Computed values

Compound & Case & Theory & Remark & ¹⁷O QCC (C_Q) [MHz] & Quadrupolar asymmetry \\
\hline
amorphous indium gallium oxide with an atomic In:Ga ratio of 1:2 & O atom (neighbours Ga at 1.84 Å (which has 4 O), Ga at 1.92 Å (3 O), In at 2.11 Å (5 O); 2.52 Å from the defect) at an O vacancy holding one H (charge -1; as H on metal; the missing O was bonded to 1 In and 2 Ga; nearest metals Ga at 1.8 Å, In at 2.1 Å, Ga at 2.4 Å, In at 3.0 Å and Ga at 3.6 Å) & HSE06 on r²SCAN geometries & such values missed their lab check; a learned potential made the glass; it may ionize in a larger cell; metals trap two of the electrons, and in HSE06 such forms are almost never as stable as charge +1 & 4.33 & 0.05 \\